First-principles data

When AlZn2Pt3 in Cmmm is calculated with GGA-PBEsol (remark: without LO-TO splitting), the maximum zone-center phonon frequency (no LO-TO splitting) is 338 1/cm.
We ran r²SCAN on NaLaPbSeTe2 in Cmcm (remark: without LO-TO splitting) and found that its maximum zone-center phonon frequency (no LO-TO splitting) is 240 1/cm.
We ran r²SCAN on KLiSe6At2 in R3 (remark: without LO-TO splitting) and found that its maximum zone-center phonon frequency (no LO-TO splitting) is 351 1/cm.
We ran GGA-PBEsol on RuNbTa2N4 in Pmm2 and found that its calculated band-gap energy is 0.0 eV.
When Mo5W3 in P4/mmm is calculated with HSE, the formation energy from the elements is 0.0 eV per atom.
When Sr6SnSiNF in F-43m is calculated with GGA-PBEsol, the bulk elastic modulus is 42 GPa.
We ran MS-B86bl on SnCd3 in Pm-3m and found that its volume is 23 A^3/atom.
When Zn5HgMg2Se8 in P3m1 (fixed Mg2HgZn5S8 cell) is calculated with HISS, the calculated band-gap energy is 2.4 eV.
We ran LDA on B2Al5As4Sb3 in R3m and found that its volume is 22 A^3/atom.
When Be2SSe in P-4m2 (at a pressure of 1.5 GPa) is calculated with HSE (remark: without LO-TO splitting), the maximum zone-center phonon frequency (no LO-TO splitting) is 653 1/cm.
When In2Pd4Mg3 in P-3m1 (fixed Mg3Pd4Al2 cell) is calculated with HSE, the DOS within ~0.2 eV of EF is 0.275 states/eV per atom.
We ran DD-RSH-CAM on HfBaLi2O4 in I-42m and found that its calculated smallest valence-to-conduction band gap at the same k-point is 7.350 eV.
When Zn3MgSe4 in Pm is calculated with PET-OMat-S (machine-learned potential), the min. optical phonon freq. at Γ (imag. as negative) is 50.89 1/cm.
When InRh7 in Fm-3m is calculated with LDA, the volume is 14 A^3/atom.
When Zr2S3Te in P3m1 is calculated with HSE06+D3(BJ), the calculated band-gap energy is 0.0 eV.
We ran PET-OMat-S (machine-learned potential) on Y5Te in P4/mmm and found that its single-crystal elastic constant C44 is 30.28 GPa, its νH is 0.290, its speed of sound (longitudinal, polycrystalline) is 3.693 km s⁻¹, its transverse wave speed cT in a polycrystalline solid is 2.008 km s⁻¹ and its Debye temperature from elastic constants is 212.5 K.
We ran r²SCAN on CdGa4P4Se in R3m and found that its CBM effective mass is 0.15 m₀.
When Pd8Co in I4/mmm is calculated with r²SCAN, the min. optical phonon freq. at Γ (imag. as negative) is 113.4 1/cm.
When Co2MoW in Cmmm is calculated with r²SCAN, the EPC constant λ is 0.270 and the electron mean free path λ (300 K) is 12.25 nm.
When AlGaNP in Cc is calculated with HSE, the calculated band-gap energy is 2.5 eV.
When Bi4Te3S3 in Pmn21 is calculated with HSE06+D3(BJ), the ΔE_mix vs. Pnma Bi2S3 and Pnma Bi2Te3 is 65.14 meV/atom.
We ran r²SCAN on Ba4O3F2 in C2/m (remark: doubtful: two programs disagree under PBEsol) and found that its CBM effective mass is 0.58 m₀.
We ran HSE on NaGe2H3O5 in P1 and found that its bulk elastic modulus is 35 GPa.
We ran GGA-PBEsol on AuBaO2 in P63/mmc (sheared by +2.25% between the [0001] and [11-20] axes) and found that its DOS within ~0.2 eV of EF is 1.451 states/eV per atom, its E_strain is 0.230 meV/atom and its shear stress is 0.144 GPa.
We ran G0W0+BSE on TiAl2ZnO6 in R3 and found that its binding energy E_bind of the lowest momentum-direct exciton is 0.898 eV, its lowest bright exciton energy is 4.700 eV and its n_BSE(589 nm) is 2.010.
When Ni2TaMg in P4/mmm (fixed MgTaRh2 cell) is calculated with PBEsol+DMFT, the calculated band-gap energy is 0.0 eV.
When WAlInO6 in P-31c is calculated with HSE06+BSE, the binding energy E_bind of the lowest momentum-direct exciton is 0.854 eV, the lowest bright exciton energy is 3.517 eV and the n_BSE(589 nm) is 2.252.
When Pt2CaB2C in I4/mmm is calculated with HSE (remark: doubtful: it includes the strain energy of another functional's geometry), the formation energy from the elements is -0.6 eV per atom.
We ran AM05 on ZnSbP in I212121 and found that its DOS within ~0.2 eV of EF is 0.015 states/eV per atom.
When CCl4 in I-42m is calculated with vdW-DF-cx, the volume is 26 A^3/atom.
When La2InFeO6 in R-3 is calculated with CAM-B3LYP (remark: not the ground state), the volume is 13 A^3/atom.
We ran HSE on LuRbS2 in P63/mmc (fixed RbScS2 cell) and found that its calculated smallest valence-to-conduction band gap at the same k-point is 3.911 eV.